Fe3CoPtNi in Amm2, (010) surface, 7.4 Å film | r²SCAN | density of states within about 0.2 eV of the Fermi level 0.858 states/eV per atom | spin polarisation near the Fermi level -65.99 % | largest spin moment on one atom 3.256 μB
Au in Fm-3m, (111) surface, 4.7 Å film | GGA-PBE | density of states within about 0.2 eV of the Fermi level 0.308 states/eV per atom